{"formula": "the gas-phase dissociative ionization e⁻ + SbH2(NiPr2) → SbH(NiPr2)⁺ + H + 2 e⁻", "xc": "ωB97M-V//ωB97X-D3(BJ)", "remark": "not checked against measurements", "E_th (thermochemical, 0 K) [eV]": 9.11}